DFT results

Q: What does r2SCAN give for PuFeH5 in Immm?
A: The local magnetic moment on Pu is 4.27 Bohr magnetons and the local magnetic moment on Fe is -0.42 Bohr magnetons.

Q: What does r2SCAN+U give for Ca2CrF6 in P2_1/c?
A: The local magnetic moment on Cr is 3.12 Bohr magnetons.

Task: estimate the r2SCAN result for V2Co3Pt3 in Pmmm.
Answer: local magnetic moment on V -1.70 Bohr magnetons

Task: estimate the r2SCAN result for Bi2ZnRhO6 in R3.
Answer: local magnetic moment on Rh 0.37 Bohr magnetons

Task: estimate the r2SCAN result for Ni2FeGa in Fm-3m.
Answer: local magnetic moment on Ni 0.39 Bohr magnetons and local magnetic moment on Fe 3.09 Bohr magnetons

Q: What does r2SCAN give for BaPdSbO6 in P312?
A: The local magnetic moment on Pd is 0.25 Bohr magnetons and the local magnetic moment on O is 0.11 Bohr magnetons.

Task: estimate the r2SCAN result for Pd4Cu in I4/mmm.
Answer: local magnetic moment on Cu 0.05 Bohr magnetons

Q: What does r2SCAN+U+rVV10 give for Rb2NaCu2Br6 in C2/m?
A: The local magnetic moment on Cu is 0.24 Bohr magnetons.

Task: estimate the r2SCAN result for YHf2Zn9 in R-3m.
Answer: local magnetic moment on Y 0.08 Bohr magnetons and local magnetic moment on Hf 0.44 Bohr magnetons

Task: estimate the r2SCAN result for V3MnRh4 in Pmc21.
Answer: local magnetic moment on Mn 3.54 Bohr magnetons

Q: What does r2SCAN give for FeNi6Pt in P4/mmm?
A: The local magnetic moment on Fe is 3.17 Bohr magnetons and the local magnetic moment on Pt is 0.27 Bohr magnetons.

Task: estimate the r2SCAN result for Pu2ClF4 in R-3m.
Answer: local magnetic moment on Pu 4.83 Bohr magnetons

Q: What does r2SCAN give for CrSbS in P2_13?
A: The local magnetic moment on Cr is 2.92 Bohr magnetons, the local magnetic moment on Sb is -0.12 Bohr magnetons and the local magnetic moment on S is -0.06 Bohr magnetons.

Task: estimate the r2SCAN+U result for KMgPuBr6 in P-31c.
Answer: local magnetic moment on Pu 4.81 Bohr magnetons

Task: estimate the r2SCAN result for Fe2Pd3Pt in Cmcm.
Answer: local magnetic moment on Pt 0.38 Bohr magnetons

Q: What does r2SCAN+rVV10 give for GdRhBr6 in C2?
A: The local magnetic moment on Gd is 6.96 Bohr magnetons.

Task: estimate the r2SCAN+U result for Cs2Mn3CrF12 in R-3m.
Answer: local magnetic moment on Mn 3.95 Bohr magnetons and local magnetic moment on Cr 2.45 Bohr magnetons

Q: What does r2SCAN give for CrFe4Pd15 in P4/mmm?
A: The local magnetic moment on Cr is -3.46 Bohr magnetons.

Q: What does r2SCAN+rVV10 give for Rb3Pa2PuTe6 in C2/m?
A: The local magnetic moment on Pa is 1.43 Bohr magnetons and the local magnetic moment on Pu is 5.36 Bohr magnetons.

Task: estimate the r2SCAN+rVV10 result for C22H42N4NiO6 in P-1.
Answer: local magnetic moment on Ni 1.60 Bohr magnetons

Task: estimate the r2SCAN result for ScNi2Rh in P4/mmm.
Answer: local magnetic moment on Sc -0.10 Bohr magnetons, local magnetic moment on Ni 0.57 Bohr magnetons and local magnetic moment on Rh 0.29 Bohr magnetons

Task: estimate the r2SCAN result for ScFe5Ga7 in Imm2.
Answer: local magnetic moment on Sc -0.15 Bohr magnetons

Q: What does r2SCAN give for AcPtSnO6 in P-31c?
A: The local magnetic moment on Pt is 0.31 Bohr magnetons and the local magnetic moment on O is 0.09 Bohr magnetons.

Q: What does r2SCAN+rVV10 give for Rb3Li2NpCl9 in P-3m1?
A: The local magnetic moment on Np is 2.85 Bohr magnetons.